Simulation summary

MACE-MPA-0 (machine-learned potential) run on Ti2MoCo9 (R3m), neutral Co vacancy (site 1 of 3), 36-atom cell, from the pure elements finished: ΔEf = 1.58 eV
MACE-MPA-0 (machine-learned potential) run on K₄Ag₂SbBi (Amm2, no. 38), neutral antimony vacancy (V_Sb), 32 atoms per supercell, pure elements as reference finished: ΔEf = 2.24 eV
DFT-HSE06 run on Ca₃SnF₂ (Cmcm, no. 63), neutral fluorine vacancy (V_F), 24 atoms per supercell, pure elements as reference (remark: doubtful: it includes the strain energy of another functional's geometry) finished: ΔEf = 6.48 eV
DFT-HSE06 run on FeRhS₄ (P2₁/c, no. 14), neutral sulfur vacancy (V_S) (next to 2 Fe, 1 Rh and 1 S), 24 atoms per supercell, pure elements as reference (remark: doubtful: it includes the strain energy of another functional's geometry) finished: ΔEf = 1.36 eV
DFT (LDA) run on HfCu2Al (P63/mmc), neutral Al-on-Hf antisite, 32-atom cell, from the pure elements (remark: doubtful: it includes the strain energy of another functional's geometry) finished: ΔEf = 1.49 eV
r2SCAN+rVV10 run on RhNi4CuAl6 (Amm2), neutral Ni-on-Al antisite (next to 6 Al, 6 Ni and 2 Rh), 24-atom cell, from the pure elements finished: ΔEf = 1.40 eV
DFT-PBEsol run on LaPd6Cu6 (C2/m), neutral Cu vacancy (site 2 of 2), 26-atom cell, from the pure elements finished: ΔEf = 1.34 eV
SevenNet-0 (machine-learned potential) run on Pb₃Cd₂S₅ (C2/m, no. 12), neutral sulfur vacancy (V_S) (site 3 of 3), 30 atoms per supercell, pure elements as reference finished: ΔEf = 1.16 eV
DFT-HSE06 run on Au4Zn3In (P4/mmm), neutral Zn vacancy (site 2 of 3), 32-atom cell, from the pure elements (remark: doubtful: it includes the strain energy of another functional's geometry) finished: ΔEf = 0.57 eV
r2SCAN+rVV10 run on Tl2Au4S3 (Pmmn), neutral H interstitial, 36-atom cell, from the pure elements finished: ΔEf = 1.53 eV
DFT-r2SCAN run on ScNiNO (Pmmm), neutral O interstitial, 32-atom cell, from the pure elements finished: ΔEf = 0.85 eV
SevenNet-l3i5 (machine-learned potential) run on Ta₂Pd₉Ni (P4/mmm, no. 123), neutral nickel vacancy (V_Ni), 48 atoms per supercell, pure elements as reference finished: ΔEf = 0.26 eV
DFT-PBEsol run on Zr₃TaN₂ (Cmcm, no. 63), neutral oxygen in an interstitial position (Oᵢ), 24 atoms per supercell, pure elements as reference finished: ΔEf = -4.39 eV
DFT-PBEsol run on Ti₃ZnC₂ MAX phase, neutral titanium vacancy (V_Ti) (6-fold site), 48 atoms per supercell, pure elements as reference finished: ΔEf = 7.92 eV
PET-MAD-S 1.6 (machine-learned potential) run on MgZr₃N (Pm-3m, no. 221), neutral antisite magnesium on the zirconium sublattice (Mg_Zr), 35 atoms per supercell, pure elements as reference finished: ΔEf = 1.12 eV
DFT-HSE06 run on Ta₂WN₃ (P-6m2, no. 187), neutral nitrogen vacancy (V_N) (next to 3 Ta and 3 W), 24 atoms per supercell, pure elements as reference (remark: doubtful: it includes the strain energy of another functional's geometry) finished: ΔEf = 1.68 eV